W(110) (clean surface), surface W atom (bonded to 10 W, and to O and C of the adsorbate; 0.1 Å above the adsorbate-free surface's top heavy atom; one of 2 alike) beside reacted CO2 (split into CO (on W) and O (on W)), adsorbed at a surface density of 0.88 × 10¹⁴ per cm² by r2SCAN+rVV10 (remark: other products may be lower) → shortest W–W bond length 2.65 Å, length of the longest tungsten–tungsten bond 3.21 Å, W–O bond length to the adsorbate 2.18 Å, W–C bond length to the adsorbate 2.20 Å